LaYScAlO₆ [R3, no. 146]; r²SCAN+rVV10; hole mass (harmonic mean over directions): 1.820 m_e
MgAlInSnO₆ [R3, no. 146]; r²SCAN+rVV10 (remark: doubtful); hole mass (harmonic mean over directions): 1.732 m_e
wurtzite-stannite Cu₂CdGeS₄ [Pmn2₁, no. 31], -0.8% uniaxial strain along [001]; r2SCAN; hole mass (harmonic mean over directions): 0.482 m_e; energy relative to the unstrained cell: 0.529 meV/atom; uniaxial stress, positive in tension: -0.953 GPa
C12H8AgN5O3 [C2], at 1.5 GPa; SOGGA11 (remark: doubtful); hole mass (harmonic mean over directions): 4.661 m_e
2H-MoTe2 [P63/mmc], +1.5% biaxial strain in the (11-20) plane; r²SCAN+rVV10; hole mass (harmonic mean over directions): 1.369 m_e; energy relative to the unstrained cell: 3.074 meV/atom; mean in-plane stress, positive in tension: 1.236 GPa
Mg3MoN4 [Pmn21], +1.5% biaxial strain in the (010) plane, other dimensions held; MS-B86bl (remark: doubtful); hole mass (harmonic mean over directions): 1.764 m_e
ordered In₀.₂₅Al₀.₇₅P₀.₇₅Sb₀.₂₅ [Pmm2, no. 25], +1% uniaxial strain along [001]; rev-vdW-DF2 (remark: doubtful); hole mass (harmonic mean over directions): 0.243 m_e
HfGeSi₂O₈ [P3, no. 143]; PBEsol (remark: doubtful); hole mass (harmonic mean over directions): 2.380 m_e
Ge2H12B2N2 [P21/c], at 3 GPa; LAK; hole mass (harmonic mean over directions): 1.355 m_e
LiHg₂InSe₂S₂ [P-4, no. 81], +2% biaxial strain in the (001) plane, other dimensions held; PBEsol; hole mass (harmonic mean over directions): 0.245 m_e; energy relative to the unstrained cell: 5.393 meV/atom; mean in-plane stress, positive in tension: 1.738 GPa
C₄H₆N₄O₃S₂ [P-1, no. 2], at 1 GPa; HISS (remark: doubtful); hole mass (harmonic mean over directions): 7.063 m_e
RbKCdO₂ [I4mm, no. 107], +3% biaxial strain in the (001) plane; mBEEF (remark: doubtful); hole mass (harmonic mean over directions): 2.872 m_e